r2SCAN predicts that PdAsSe (space group No. 29) has a computed band gap of 0.00 eV. Our DFT code (PBE) predicts that the BO2-terminated Ir/BaZrO3 interface at −1% strain with an interlayer of Ru and with Ca and Ge in the interfacial region of the oxide has a dead layer of -0.0118 Å of SiO₂ and a work of separation of 3.11 J/m². PBE gives the (001) facet of SnPbPd2Cs (space group No. 107) a surface energy of 0.22 J/m2. HSE06+D3 predicts that GaCuTl2S3 (space group No. 8) has a computed band gap of 1.52 eV. HSE06+D3 gives GaBe2CuSe4 (space group No. 121) a computed least direct gap of 3.04 eV, a density of 5.19 g/cm³ and an energy above competing phases of 26 meV/atom. r2SCAN+rVV10 predicts that the (114) facet of Cu2BaS2 (space group No. 139) has a surface energy of 0.76 J/m2. PBE gives the (10-11) facet of Pt3Li4 (space group No. 191) (remark: perhaps lowered by a distortion) a surface energy of 0.78 J/m2. VASP (PBE-D3) predicts that SiGeO4 with the STF topology at 375 K and 6 bar (10% SF6, balance N2) has a selectivity of 252.